formula & space group & case & theory & remark & energy of formation [eV] \\
\hline
lonsdaleite Si & - & point defect $\mathrm{H_{i}}^{0}$, 36-atom host supercell, chemical potentials taken from the elemental phases & r2SCAN & - & 1.70 \\
Hf$_{4}$Ni$_{4}$PbSi$_{3}$ & P$\bar{4}$3m, No. 215 & point defect $\mathrm{V_{Hf}}^{0}$ (site 1 of 2), 24-atom host supercell, chemical potentials taken from the elemental phases & SevenNet-0 (machine-learned potential) & - & 3.24 \\
ZnSiO$_{3}$ & Cm, No. 8 & point defect $\mathrm{V_{Zn}}^{0}$ (4-fold site), 40-atom host supercell, chemical potentials taken from the elemental phases & LDA & doubtful: it includes the strain energy of another functional's geometry & 3.47 \\
YTi$_{2}$Ga$_{4}$ & I4/mmm, No. 139 & point defect $\mathrm{H_{i}}^{0}$, 28-atom host supercell, chemical potentials taken from the elemental phases & r²SCAN+rVV10 & doubtful: it includes the strain energy of another functional's geometry & -0.26 \\
Sn$_{3}$Ge$_{4}$Si$_{5}$ & P3m1, No. 156 & point defect $\mathrm{Si_{Ge}}^{0}$ (site 2 of 4), 36-atom host supercell, chemical potentials taken from the elemental phases & PET-OMat-S (machine-learned potential) & - & 0.11 \\
WMoSi$_{4}$ & Cmmm, No. 65 & point defect $\mathrm{W_{Mo}}^{0}$, 36-atom host supercell, chemical potentials taken from the elemental phases & AM05 & doubtful: it includes the strain energy of another functional's geometry & 0.45 \\
Ru$_{2}$Si & Pnma, No. 62 & point defect $\mathrm{V_{Ru}}^{0}$ (site 2 of 2), Ru-rich limit, 24-atom supercell & PBE & doubtful: it includes the strain energy of another functional's geometry & 1.44 \\
sinoite (Si$_{2}$N$_{2}$O) & - & point defect $\mathrm{V_{O}}^{0}$, 40-atom host supercell, chemical potentials taken from the elemental phases & TPSS & doubtful: it includes the strain energy of another functional's geometry & 5.65 \\
Sb$_{6}$STe$_{8}$ & P$\bar{1}$, No. 2 & point defect $\mathrm{V_{Sb}}^{0}$ (next to 2 S and 4 Te), 30-atom host supercell, chemical potentials taken from the elemental phases & r²SCAN+D3(BJ) & doubtful: it includes the strain energy of another functional's geometry & 1.37 \\
InGa3O6 & R3 & neutral In interstitial, 40-atom cell, from the pure elements & PBEsol & - & 6.54 \\
ZrTaC$_{2}$ & P4/mmm, No. 123 & point defect $\mathrm{O_{i}}^{0}$, 32-atom host supercell, chemical potentials taken from the elemental phases & WC & doubtful: it includes the strain energy of another functional's geometry & 1.23 \\
GeSSe & - & neutral Ge vacancy in a sheet, under -1% of biaxial strain in its plane, 36-atom cell, from the pure elements & PBEsol & doubtful & 2.26 \\
Janus SnSSe & P3m1 & neutral Sn interstitial, under +0.8% of biaxial strain in the (0001) plane, 27-atom cell, from the pure elements & PET-OMat-S+D3(BJ) (machine-learned potential) & - & 0.61 \\
Cr$_{2}$SeTe & P$\bar{3}$m1, No. 164 & point defect $\mathrm{Se_{Te}}^{0}$, 32-atom host supercell, chemical potentials taken from the elemental phases & PBE & - & -0.56 \\
Zr$_{2}$SSe$_{3}$ & Cm, No. 8 & point defect $\mathrm{V_{Zr}}^{0}$ (next to 2 S and 4 Se), 36-atom host supercell, chemical potentials taken from the elemental phases & r²SCAN+rVV10 & doubtful: it includes the strain energy of another functional's geometry & 8.38 \\
Ga$_{5}$BP$_{6}$ & P3m1, No. 156 & point defect $\mathrm{Ga_{P}}^{0}$ (site 3 of 6), 36-atom host supercell, chemical potentials taken from the elemental phases & r2SCAN & doubtful & 2.70 \\
Pt$_{2}$CuAl$_{6}$ & P$\bar{3}$m1, No. 164 & point defect $\mathrm{V_{Al}}^{0}$ (next to 6 Al and 4 Pt), 36-atom host supercell, chemical potentials taken from the elemental phases & PET-OMat-S (machine-learned potential) & - & 2.26 \\
Pb$_{2}$SeTe & R$\bar{3}$m, No. 166 & point defect $\mathrm{Te_{Se}}^{0}$, 32-atom host supercell, chemical potentials taken from the elemental phases & PET-OMat-S (machine-learned potential) & - & 0.35 \\
CaO & I4/mmm & neutral Li interstitial, under +3% of biaxial strain in the (001) plane, 32-atom cell, O-rich & MACE-MPA-0 (machine-learned potential) & - & 0.77 \\
RhIr$_{3}$O$_{8}$ & Cmmm, No. 65 & point defect $\mathrm{Rh_{Ir}}^{0}$ (site 2 of 2), 24-atom host supercell, chemical potentials taken from the elemental phases & LDA & doubtful & -0.07 \\
NbMoN$_{2}$ & Pmm2, No. 25 & point defect $\mathrm{Nb_{Mo}}^{0}$, 32-atom host supercell, chemical potentials taken from the elemental phases & r2SCAN & - & -1.84 \\
Na$_{2}$NiO$_{2}$ & P$\bar{3}$m1, No. 164 & point defect $\mathrm{V_{O}}^{0}$, 35-atom host supercell, chemical potentials taken from the elemental phases & PBEsol & - & 2.27 \\
ZrSiC2 & R3m & neutral C-on-Zr antisite, under +3.6% of biaxial strain in the (0001) plane (on the ordered crystal's own axes), 28-atom cell, from the pure elements & PET-OMat-S (machine-learned potential) & - & 3.42 \\
PbF$_{4}$ & I4/mmm, No. 139 & point defect $\mathrm{V_{F}}^{0}$ (1-fold site), Pb-rich limit, 25-atom supercell & PET-OMat-S+D3(BJ) (machine-learned potential) & - & -0.69 \\
SnSi$_{7}$ & P$\bar{4}$3m, No. 215 & point defect $\mathrm{Si_{Sn}}^{0}$, Si-rich limit, 32-atom supercell & MACE-MPA-0 (machine-learned potential) & - & 0.01 \\
pyrite-type GeO$_{2}$ & - & point defect $\mathrm{V_{Ge}}^{0}$, O-rich limit, 24-atom supercell & PBEsol & - & 5.26 \\
CuAg$_{7}$O$_{4}$ & R$\bar{3}$m, No. 166 & point defect $\mathrm{Cu_{Ag}}^{0}$ (site 3 of 3), 24-atom host supercell, chemical potentials taken from the elemental phases & PBE & - & -0.60 \\
RbZn$_{4}$As$_{3}$ & P4/mmm, No. 123 & point defect $\mathrm{V_{Zn}}^{0}$, 32-atom host supercell, chemical potentials taken from the elemental phases & MS2 & doubtful: it includes the strain energy of another functional's geometry & 0.94 \\
Mg$_{3}$ZnO$_{4}$ & R$\bar{3}$m, No. 166 & point defect $\mathrm{Zn_{Mg}}^{0}$ (site 2 of 2), 32-atom host supercell, chemical potentials taken from the elemental phases & SevenNet-l3i5 (machine-learned potential) & - & 2.74 \\
InCu$_{7}$O$_{4}$ & C2/m, No. 12 & point defect $\mathrm{V_{Cu}}^{0}$ (site 4 of 4), 24-atom host supercell, chemical potentials taken from the elemental phases & LDA & doubtful: it includes the strain energy of another functional's geometry & 0.65 \\
TaC & P3m1, No. 156 & point defect $\mathrm{V_{C}}^{0}$ (site 1 of 5), C-rich limit, 30-atom supercell & PET-MAD-S 1.6 (machine-learned potential) & - & 2.12 \\
GaAlP$_{2}$ & P$\bar{4}$m2, No. 115 & point defect $\mathrm{Ga_{P}}^{0}$, 32-atom host supercell, chemical potentials taken from the elemental phases & PBEsol & - & 3.18 \\